| crystal | space group | system | method | remark | top zone-centre optical mode [cm^-1] |
|---|---|---|---|---|---|
| BGaP$_2$ | R3m | - | PET-OMat-S+D3(BJ) (machine-learned potential) | without LO-TO splitting | 724 |
| CoMo$_2$ | Fm$\bar{3}$m | - | EAM (force field) | without LO-TO splitting | 239 |
| In4As3P | P-43m | +1.6% biaxial strain in the (001) plane | PET-OMat-S (machine-learned potential) | without LO-TO splitting | 273 |
| AlCuPt | F$\bar{4}$3m | - | PBE | without LO-TO splitting | 259 |